Calculated properties

r²SCAN+U run on lanthanum iron iridium oxide (La2FeIrO6) (space group P2_1/c) finished: bulk modulus = 188 GPa
r²SCAN run on Ta2Co3Ge (space group P63/mmc) finished: bulk modulus = 220 GPa